{"formula": "bare silicon (001) surface with a 2×1 reconstruction", "case": "gain peak (mostly the symmetric Si-H stretch of SiH2 bonded to two Si) in the infrared difference spectrum (after less before, reacting groups only, field normal to the surface, 20 cm-1 line width) of the step SiH2(g) → SiH2* (at the two atoms of one dimer (bare Si and bare Si)), lateral cell size 2.4 nm²", "xc": "r²SCAN+rVV10", "remark": "not checked against measurements; this method's intensities are noisy on Si and Ge, and weak ones by twofold or more; the product may have lower forms", "IR intensity gained per cell (single-line equivalent at equal height) [km/mol]": 36}